Computed values

C-substituted AlAs (F-43m, 3.12% C occupancy on the As site, 6.8×10²⁰ cm⁻³), regularly spaced neutral dopants, constrained to the pristine r2SCAN cell, no SO coupling | HSE06 on r2SCAN geometries (remark: not checked against measurements) | Fermi energy below the valence band edge for jellium doping of the pure host to the same hole density: 0.153 eV
GaSb (space group F-43m) doped with Si to 1.1×10²¹ cm⁻³ (6.25% substitution of Sb), neutral dopants in a periodic supercell, lattice constants fixed at the undoped r2SCAN+rVV10 values, without SOC | TASK on r2SCAN geometries (remark: not checked against measurements) | depth of E$_F$ below the valence-band edge for rigid undoped-host bands with the same hole count: 0.415 eV | DOS at the Fermi level in the rigid-band approximation (undoped host, same hole density): 4.5e+21 per eV per cm³
HfS2 (P-3m1) with P on 5.56% of the S sites (1.7×10²¹ cm⁻³), layered bulk, periodic dopants (q = 0), undoped r2SCAN+rVV10 cell, w/o SOC | LAK on r2SCAN+rVV10 geometries (remark: not checked against measurements) | depth of E$_F$ below the valence-band edge for rigid undoped-host bands with the same hole count: 0.277 eV | DOS at the Fermi level in the rigid-band approximation (undoped host, same hole density): 1e+22 per eV per cm³
Cd-substituted AlAs (F-43m, 3.12% Cd occupancy on the Al site, 6.8×10²⁰ cm⁻³), regularly spaced neutral dopants, constrained to the pristine r2SCAN cell, no SO coupling | HSE06 on r2SCAN geometries (remark: not checked against measurements) | Fermi energy below the valence band edge for jellium doping of the pure host to the same hole density: 0.153 eV